Compound  Space group  Theory  Atomic volume [Å³ per atom]
Ge3 Pb1 Si2  F222, No. 22  DFT (PBE)  25.3